First-principles data

- Tl2RuCl2Br4 in C2/m, (110) surface, 11.3 Å film: SevenNet-l3i5 (machine-learned potential) surface energy 0.0 J/m²
- LaAgCuGe₂ in I4̄m2, neutral Ag-on-Cu antisite (AgCu), relative to the pure elements, supercell of 25 atoms: DFT-HSE06 (remark: doubtful: it includes the strain energy of another functional's geometry) defect formation energy 0.2 eV